DFT results

compound & space group & theory & volume per atom [Å³ per atom] \\
\hline
LaNi2Ge2 & P4/nmm & r2SCAN & 17.1 \\